Computed values

underdense amorphous InGaZnO4 of density 4.75 g/cm³, H atom (neighbours Ga at 1.59 Å (which has 3 O); nearest O at 2.63 and 2.70 Å) at an O vacancy holding one H (charge -1; as H on metal; the missing O was bonded to 1 In and 2 Ga; nearest metals Ga at 1.6 Å, Ga at 1.8 Å, In at 2.3 Å, Zn at 3.2 Å and Zn at 3.2 Å) / LAK on r²SCAN geometries (remark: such values missed their lab check, which had only other elements; a learned potential made the glass; metals trap two of the electrons, and in HSE06 such forms are almost never as stable as charge +1) / quadrupolar coupling C_Q(²H): 0.066 MHz / quadrupolar asymmetry parameter ηQ: 0.19
gas-phase dissociation BiPh3 → BiPh2 + Ph / PBE0-D3(BJ)//ωB97X-D3(BJ) (remark: not checked against measurements) / D_0: 2.61 eV